Calculated properties

Formula & Space group & Case & Method & Remark & ΔEf [eV atom⁻¹] & lab value \\
\hline
clinopyroxene magnesium metagermanate & C2/c & - & DFT (PBEsol) & - & -2.19 & MgGeO3 (phase not stated): formation enthalpy -1208.3 kJ/mol (298 K) \\
KRbSe3 & Cm & - & DFT (PBEsol) & - & -0.79 & - \\
Ge2SSe & P21/m & sheet, 1 layer & PET-MAD-S 1.6 (machine-learned potential) & doubtful: it includes the strain energy of another functional's geometry & -0.16 & - \\
Al3BGa2In3N12Sc3 & P3 & - & DFT (PBEsol) & - & -0.85 & - \\